LAK on r²SCAN geometries predicts that an O atom (bonded to 2 In, 1 Ga and 1 Zn; 1.67 Å from the defect) at interstitial H (charge -1; as a hydroxyl; nearest metals Zn at 2.4 Å, Ga at 2.5 Å, In at 2.6 Å, In at 2.7 Å and Zn at 3.0 Å) in InGaZnO4 (amorphous, quench rate = 3 K/ps) (remark: such values missed their lab check; a learned potential made the glass; it may ionize in a larger cell; metals trap two of the electrons, and in HSE06 such forms are almost never as stable as charge +1; includes a lasting rearrangement of the glass) has a ¹⁷O quadrupole coupling C_Q (eQV_zz/h) of 2.10 MHz.